Simulation summary

Nb₄ZnSi (space group P4/mcc), (101) facet, 7.8-Å-thick slab
functional: PBEsol
specific surface energy: 2.55 J m⁻²

La₅CoAu₂ (space group Pbam), (010) facet, 12.4-Å-thick slab
functional: HSE06
remark: doubtful: it includes the strain energy of another functional's geometry
specific surface energy: 0.73 J m⁻²

LaCrOSe₂ (space group C2/m), (010) facet, 3.9-Å-thick slab
functional: r2SCAN+rVV10
remark: doubtful: it includes the strain energy of another functional's geometry
specific surface energy: 0.82 J m⁻²

Rb4IrO4 (space group I4/m), (100) surface, 12.2 Å film
functional: HISS
remark: not the ground state; doubtful: it includes the strain energy of another functional's geometry
specific surface energy: 0.47 J m⁻²

ordered PbSe₀.₅Te₀.₅ (space group I4₁/amd), (100) facet, 12.6-Å-thick slab
functional: PBEsol
specific surface energy: 0.16 J m⁻²

NiSbAs (space group Pmn2₁), (110) facet, 8.9-Å-thick slab
functional: HSE03+SOC
remark: doubtful: it includes the strain energy of another functional's geometry
specific surface energy: 0.59 J m⁻²

WRu2 (space group I41/amd), (001) surface, 17.6 Å film
functional: HSE06
remark: doubtful: it includes the strain energy of another functional's geometry
specific surface energy: 3.58 J m⁻²

K₂HgSeTe (space group P2₁/m), (010) facet, 9.1-Å-thick slab
functional: r2SCAN+D3(BJ)-ATM
specific surface energy: 0.35 J m⁻²